According to DFT-PBEsol, randomly placed S atoms on Al sites in Al in Fm-3m (2.9 per 100 lattice sites) (remark: many defects may have changed form on relaxing) has an RMS atomic displacement from lattice sites of 0.16 Å and a largest eigenvalue of the strain tensor relative to the volume-matched perfect crystal, in any cell, accurate to within 2 points of 1.0 %.